Calculated properties

* Ga6SeS5 (#8), atomically thin sheet, 2 layers: PBE+D3(BJ) average nearest-neighbor distance 2.370 Å, thickness d from the bottommost to the topmost atom 12.58 Å, average layer-to-layer distance 7.772 Å
* hexagonal YPdAl (#189), (10-10) slab, 12.4 Å film: GGA-PBE average nearest-neighbor distance 2.742 Å, vertical distance between the film's topmost and bottommost nuclei 11.02 Å, shortest interatomic distance 2.625 Å
* NbSSe (R3m), sheet, 4 layers: PBE+D3(BJ) average nearest-neighbor distance 2.506 Å, thickness d from the bottommost to the topmost atom 21.41 Å, average layer-to-layer distance 6.055 Å
* La3In, slab model of the (111) surface, about 9 Å thick, with Sn for the outermost In: GGA-PBE average nearest-neighbor distance 3.432 Å, thickness d from the bottommost to the topmost atom 5.887 Å, substituent–host NN distance in the slab 3.459 Å